First-principles data

orthorhombic ScSbTe (Pnma) was studied in PET-OMAD-S (machine-learned potential), where its frequency of the lowest Γ-point optical mode (negative values denote imaginary frequencies) equals 64.32 cm⁻¹.
The (100) surface of TaCo3 (I4/mmm) (7.2 Å film) was studied in HSE12s, where its mean density of states in a window of roughly ±0.2 eV centred on E_F equals 0.404 states/eV per atom, its electron spin polarization in an energy window around E_F equals 31.34 % and its max. atomic spin moment m_s equals 2.084 μB.
A sheet of YSiTe3 (P-31m) (2 layers) was studied in HSE06+D3, where its average nearest-neighbor distance ⟨d_NN⟩ equals 2.588 angstrom, its vertical distance between the top and bottom atoms equals 11.34 angstrom and its mean layer spacing equals 7.471 angstrom.
Within PBEsol, rhombohedral Ba2Bi2NiTe2O12 (R-3) is found to have a V/N of 13.4 Å^3/atom.
trigonal Co2Ag (P-3m1) was studied in MACE-MPA-0 (machine-learned potential), where its V/N equals 13.4 Å^3/atom.
A neutral At monovacancy in cubic francium astatide (Pm-3m) (32 atoms/cell) was studied in RS-DDH, where its max. atomic spin moment m_s equals 0.005 μB.
Within PBEsol, triclinic La26As13Te11Br2 (P1) (two dopants in close proximity) is found to have a mean density of states in a window of roughly ±0.4 eV centred on E_F of 0.509 states/eV per atom and an energy of the pair relative to the two isolated defects of 0.041 eV.
hexagonal Hf6GaSb2 (10-10) (P-62m) (film thickness 6.5 Å) was studied in r2SCAN, where its average nearest-neighbor distance ⟨d_NN⟩ equals 2.784 angstrom, its z_max − z_min of the slab's atomic positions equals 4.505 angstrom and its shortest interatomic distance d_min equals 2.668 angstrom.